DFT results

Formula & System & Method & Remark & Result \\
\hline
polar Pca2₁ orthorhombic ZrO2 & (111) film at +1% biaxial strain, uniform polarization reversal with oxygen crossing the cation planes, through Pbcm & PBEsol & not checked against measurements & ferroelectric switching energy barrier 145.4 meV per formula unit; Psp (half the switching charge along c) 67.8 μC/cm² \\
polar Pca2₁ ZrO2 containing Co on 3.12% of cation sites together with compensating O-site vacancies on 1.56% of O sites & stress-free, one quasi-random Zr31CoO63 cell, lowest unconstrained path found for polarization reversal in 32 formula units & PBEsol & not checked against measurements & ferroelectric switching energy barrier 28.6 meV per formula unit \\
Al/F co-substituted polar orthorhombic Hf0.5Zr0.5O2, Al at 12.5% of the cation sublattice and F at 6.25% of the anion sublattice & stress-free, one quasi-random Hf14Zr14Al4O60F4 cell, lowest unconstrained path found for polarization reversal in 32 formula units & LDA & not checked against measurements; a more distorted form of the stress-free polar phase is lower & ferroelectric switching energy barrier 37.5 meV per formula unit \\
wurtzite AlN doped with 8.33% Sc on the cation sites & (0001) film at +1% biaxial strain, one quasi-random Al44Sc4N48 cell, uniform polarization reversal through the layered hexagonal structure & PBEsol & not checked against measurements & ferroelectric switching energy barrier 266.1 meV per formula unit; energy of the switched state relative to the initial state, with the dopant sites unchanged 0.0 meV per formula unit \\
polar orthorhombic (Pca21) HfO2 with Mg on 3.12% of the cation sites and compensating vacancies on 1.56% of the O sites & (001) film at -2% biaxial strain, one quasi-random Hf31MgO63 cell, uniform polarization reversal through the tetragonal structure & LDA & not checked against measurements & ferroelectric switching energy barrier 60.7 meV per formula unit; energy of the switched state relative to the initial state, with the dopant sites unchanged 11.2 meV per formula unit; Psp (half the switching charge along c) 57.8 μC/cm² \\
polar orthorhombic (Pca21) HfO2 with Sc on 12.5% of the cation sites and Ta on 12.5% of the cation sites & stress-free, one quasi-random Hf24Sc4Ta4O64 cell, uniform polarization reversal with oxygen crossing the cation planes, through Pbcm & r²SCAN & not checked against measurements & ferroelectric switching energy barrier 167.9 meV per formula unit; energy of the switched state relative to the initial state, with the dopant sites unchanged 1.0 meV per formula unit; Psp (half the switching charge along c) 69.9 μC/cm² \\
polar orthorhombic (Pca21) HfO2 with Ta on 12.5% of the cation sites and N on 6.25% of the anion sites & stress-free, one quasi-random Hf28Ta4O60N4 cell, uniform polarization reversal through the tetragonal structure & r²SCAN & not checked against measurements; the tetragonal structure is distorted & ferroelectric switching energy barrier 74.4 meV per formula unit; energy of the switched state relative to the initial state, with the dopant sites unchanged -0.5 meV per formula unit; Psp (half the switching charge along c) 52.6 μC/cm² \\
wurtzite AlN doped with 41.7% Sc on the cation sites & stress-free, one quasi-random Al28Sc20N48 cell, uniform polarization reversal through the layered hexagonal structure & r²SCAN+rVV10 & not checked against measurements; probably an upper bound & ferroelectric switching energy barrier 44.7 meV per formula unit \\
wurtzite Al0.67Sc0.33N with Ca on 12.5% of the cation sites and compensating vacancies on 4.17% of the N sites & stress-free, one quasi-random Al26Sc16Ca6N46 cell, lowest unconstrained path found for polarization reversal in 48 formula units & HSE06 on r²SCAN+rVV10 geometries & not checked against measurements & ferroelectric switching energy barrier 32.7 meV per formula unit \\
Hf0.5Zr0.5O2:Sn (Pca2₁, Sn on 18.8% of cation sites) & stress-free, one quasi-random Hf13Zr13Sn6O64 cell, lowest unconstrained path found for polarization reversal in 32 formula units & PBEsol & not checked against measurements; the saddle is unconfirmed & ferroelectric switching energy barrier 31.2 meV per formula unit \\
polar Pca2₁ HfO2 containing Sr on 3.12% of cation sites together with compensating O-site vacancies on 1.56% of O sites & (111) film at 0% biaxial strain, one quasi-random Hf31SrO63 cell, uniform polarization reversal with oxygen crossing the cation planes, through Pbcm & PBEsol & not checked against measurements & ferroelectric switching energy barrier 161.8 meV per formula unit; energy of the switched state relative to the initial state, with the dopant sites unchanged -0.1 meV per formula unit; Psp (half the switching charge along c) 65.7 μC/cm² \\
HfO2:Si (Pca2₁, Si on 6.25% of cation sites) & (001) film at 0% biaxial strain, one quasi-random Hf30Si2O64 cell, uniform polarization reversal with oxygen crossing the cation planes, through Pbcm & PBEsol & not checked against measurements & ferroelectric switching energy barrier 200.1 meV per formula unit; energy of the switched state relative to the initial state, with the dopant sites unchanged 0.3 meV per formula unit; Psp (half the switching charge along c) 80.5 μC/cm² \\
wurtzite GaN with Lu on 4.17% of the cation sites & stress-free, one quasi-random Ga46Lu2N48 cell, lowest unconstrained path found for polarization reversal in 48 formula units & PBEsol & not checked against measurements & ferroelectric switching energy barrier 107.6 meV per formula unit \\
wurtzite AlN alloyed with B at 16.7% of cation sites, with B filling contiguous (0001) planes in turn & stress-free, Al40B8N48 cell, lowest unconstrained path found for polarization reversal in 48 formula units & HSE06 on r²SCAN+rVV10 geometries & not checked against measurements & ferroelectric switching energy barrier 78.2 meV per formula unit \\
polar Pca2₁ ZrO2 containing Al on 6.25% of cation sites together with compensating O-site vacancies on 1.56% of O sites & (001) film at -1% biaxial strain, one quasi-random Zr30Al2O63 cell, uniform polarization reversal with oxygen crossing the cation planes, through Pbcm & PBEsol & not checked against measurements & ferroelectric switching energy barrier 122.2 meV per formula unit; energy of the switched state relative to the initial state, with the dopant sites unchanged 14.6 meV per formula unit; Psp (half the switching charge along c) 71.0 μC/cm² \\
wurtzite GaN doped with 8.33% Lu on the cation sites & (0001) film at +1% biaxial strain, one quasi-random Ga44Lu4N48 cell, lowest unconstrained path found for polarization reversal in 48 formula units & HSE06 on r²SCAN+rVV10 geometries & not checked against measurements & ferroelectric switching energy barrier 94.0 meV per formula unit \\
polar Pca2₁ HfO2 containing Al on 6.25% of cation sites together with compensating O-site vacancies on 1.56% of O sites & (001) film at +2% biaxial strain, one quasi-random Hf30Al2O63 cell, uniform polarization reversal through the tetragonal structure & HSE06 on r²SCAN+rVV10 geometries & not checked against measurements; the path passes a structure below both polar states; the tetragonal structure is no minimum here, so the path may pass by others & ferroelectric switching energy barrier 28.8 meV per formula unit \\
wurtzite AlN co-doped with Mg (16.7% of cation sites) and Ta (8.33% of cation sites) & (0001) film at -1% biaxial strain, one quasi-random Al36Mg8Ta4N48 cell, lowest unconstrained path found for polarization reversal in 48 formula units & HSE06 on r²SCAN+rVV10 geometries & not checked against measurements & ferroelectric switching energy barrier 82.8 meV per formula unit \\
wurtzite GaN with Y on 8.33% of the cation sites & (0001) film at -2% biaxial strain, one quasi-random Ga44Y4N48 cell, lowest unconstrained path found for polarization reversal in 48 formula units & HSE06 on r²SCAN+rVV10 geometries & not checked against measurements & ferroelectric switching energy barrier 97.1 meV per formula unit \\
polar orthorhombic HfO2 (space group Pca2_1) with 3.12% of the cations replaced by Y and 3.12% by Nb & stress-free, one quasi-random Hf30YNbO64 cell, lowest unconstrained path found for polarization reversal in 32 formula units & r²SCAN & not checked against measurements & ferroelectric switching energy barrier 62.1 meV per formula unit \\
polar Pca2₁ Hf0.5Zr0.5O2 containing Ga on 6.25% of cation sites together with compensating O-site vacancies on 1.56% of O sites & (111) film at 0% biaxial strain, one quasi-random Hf15Zr15Ga2O63 cell, uniform polarization reversal with the polar and spacer layers swapping roles & HSE06 on r²SCAN+rVV10 geometries & not checked against measurements & ferroelectric switching energy barrier 39.5 meV per formula unit \\
HfO2:Zr (Pca2₁, Zr on 25% of cation sites) & stress-free, one quasi-random Hf24Zr8O64 cell, lowest unconstrained path found for polarization reversal in 32 formula units & r²SCAN+rVV10 & not checked against measurements & ferroelectric switching energy barrier 59.3 meV per formula unit \\
wurtzite Al0.75Sc0.25N doped with 8.33% In on the cation sites & stress-free, one quasi-random Al32Sc12In4N48 cell, lowest unconstrained path found for polarization reversal in 48 formula units & r²SCAN & not checked against measurements & ferroelectric switching energy barrier 74.7 meV per formula unit \\
polar orthorhombic HfO2 (space group Pca2_1) with 12.5% of the cations replaced by Gd and 12.5% by Nb & stress-free, one quasi-random Hf24Gd4Nb4O64 cell, uniform polarization reversal with oxygen crossing the cation planes, through Pbcm & r²SCAN+rVV10 & not checked against measurements & ferroelectric switching energy barrier 132.3 meV per formula unit; energy of the switched state relative to the initial state, with the dopant sites unchanged 0.9 meV per formula unit; Psp (half the switching charge along c) 67.1 μC/cm² \\